Simulation summary

Bi2(SeO3)2(SeO4) (C2/c), Se 3d5/2 core level | DFT-HSE06 | binding energy E$_B$ (E$_{VBM}$ = 0): 55.83 eV
TeSe$_2$ (R-3m) | r²SCAN+rVV10 (remark: has imaginary modes) | largest imaginary phonon frequency: -33 1/cm
Sr2Al2O5 (Ima2), holes | HSE06 + SOC | S (600 K, doping 1e+18 cm⁻³): 660 uV/K | S (600 K, doping 1e+19 cm⁻³): 462 uV/K | S (600 K, doping 1e+20 cm⁻³): 264 uV/K | S (600 K, doping 1e+21 cm⁻³): 88 uV/K
Y$_3$Ni$_2$Ga$_7$ (Cmmm) | DFT-r2SCAN | highest phonon energy ħω_max: 36 meV